DFT (r2SCAN) predicts that MgAg5VO6 in P-31c has a net moment of 0.00 μB per atom.